{"formula": "Sn3Ga4MgSr2", "sg": "P-4m2", "case": "119Sn Mössbauer spectroscopy", "xc": "r²SCAN", "average Mössbauer isomer shift (IS) referenced to CaSnO3 or SnO2 [mm/s]": 2.01}
{"formula": "ordered Sr0.25Ca0.75Sn3", "sg": "P4/mmm", "case": "119Sn Mössbauer spectroscopy", "xc": "r²SCAN", "average Mössbauer isomer shift (IS) referenced to CaSnO3 or SnO2 [mm/s]": 2.59}
{"formula": "Sr2Ca5Sn3N2", "sg": "Cmmm", "case": "119Sn Mössbauer spectrum", "xc": "r²SCAN", "average Mössbauer isomer shift (IS) referenced to CaSnO3 or SnO2 [mm/s]": 1.96}
{"formula": "Sn3CoCa", "sg": "I4mm", "case": "119Sn Mössbauer spectroscopy", "xc": "r²SCAN", "average Mössbauer isomer shift (IS) referenced to CaSnO3 or SnO2 [mm/s]": 2.13}
{"formula": "Sn6Ni4La", "sg": "Fmm2", "case": "119Sn Mössbauer spectroscopy", "xc": "r²SCAN", "average Mössbauer isomer shift (IS) referenced to CaSnO3 or SnO2 [mm/s]": 1.99}
{"formula": "Sn5Ce2", "sg": "Cmmm", "case": "119Sn Mössbauer spectroscopy", "xc": "r²SCAN", "average Mössbauer isomer shift (IS) referenced to CaSnO3 or SnO2 [mm/s]": 2.34}
{"formula": "Sn2PtPdBa", "sg": "P4/nmm", "case": "119Sn Mössbauer spectroscopy", "xc": "r²SCAN", "average Mössbauer isomer shift (IS) referenced to CaSnO3 or SnO2 [mm/s]": 1.87}
{"formula": "Sn4Ni5Sr2", "sg": "C2/m", "case": "119Sn Mössbauer spectroscopy", "xc": "r²SCAN", "average Mössbauer isomer shift (IS) referenced to CaSnO3 or SnO2 [mm/s]": 1.83}
{"formula": "Sn4GaSb5", "sg": "R3m", "case": "119Sn Mössbauer spectroscopy", "xc": "r2SCAN+rVV10", "average Mössbauer isomer shift (IS) referenced to CaSnO3 or SnO2 [mm/s]": 2.41}
{"formula": "Sn2Mg3Ca", "sg": "C2/m", "case": "119Sn Mössbauer spectroscopy", "xc": "r²SCAN", "average Mössbauer isomer shift (IS) referenced to CaSnO3 or SnO2 [mm/s]": 1.91}
{"formula": "Sn6Zn3La2", "sg": "Cmcm", "case": "119Sn Mössbauer spectroscopy", "xc": "r²SCAN", "average Mössbauer isomer shift (IS) referenced to CaSnO3 or SnO2 [mm/s]": 2.07}
{"formula": "Sn3Pd4Sr2", "sg": "Cmce", "case": "119Sn Mössbauer spectroscopy", "xc": "r²SCAN", "average Mössbauer isomer shift (IS) referenced to CaSnO3 or SnO2 [mm/s]": 1.87}